compound	space group	system	functional	lattice thermal conductivity in its best direction at 600 K by the Boltzmann equation in PBEsol [W/(m K)]	lattice thermal conductivity in its worst direction at 600 K by the Boltzmann equation in PBEsol [W/(m K)]	ratio of the best direction's lattice thermal conductivity to the worst's at 600 K by the Boltzmann equation in PBEsol	mean lattice thermal conductivity with one isotope of each element at 600 K by the Boltzmann equation in PBEsol [W/(m K)]	mean width of the phonons, as a share of their frequency, at 600 K by the Boltzmann equation in PBEsol [%]	free path beyond which half of the heat is carried at 600 K by the Boltzmann equation in PBEsol [nm]
AcNbO₄	I4₁/a	temperature: 600	DFT-PBEsol	1.81	1.78	1.02	1.80	6.0	5.3